DFT results

DFT (r2SCAN) gives aluminum nitride in P6₃mc (wurtzite phase, under pure shear stress on the (112̄0) plane in the [0001] direction) a strain energy (at 21% shear strain) of 170.4 meV/atom and a strain energy (at 24.5% shear strain) of 227.2 meV/atom.

DFT (r2SCAN) predicts that gallium arsenide in F4̄3m (compressive loading in the [111] direction, uniaxial stress state) has a strain energy (at 12% compressive strain) of 155.6 meV/atom, a strain energy (at 14% compressive strain) of 211.8 meV/atom, a strain energy (at 16% compressive strain) of 276.1 meV/atom and a strain energy (at 18% compressive strain) of 347.3 meV/atom.